Simulation summary

monolayer of MoS2, then modified (S replaced by O: 2.9 per nm²), recoil ejection of MoO from the surface, kick along the outward normal to the group MoO as a whole with ligands that it shared with its neighbours, which has 4 Mo-S, 1 Mo-O and 2 O-Mo bonds to the surface and whose Mo lies 1.66 Å below the highest atom, 1.40 nm² cell at 0 K
functional: r2SCAN
mean length of its Mo-S bonds to the surface (before the kick): 2.41 Å
length of the Mo-O bond anchoring it to the surface prior to recoil: 2.09 Å
mean length of its O-Mo bonds to the surface (before the kick): 2.08 Å
Mo-O bond length within the group (before the kick): 2.09 Å
net Bader (AIM) charge on the group in the pre-recoil state: 0.43 e
initial Bader charge of the Mo recoil atom: 1.37 e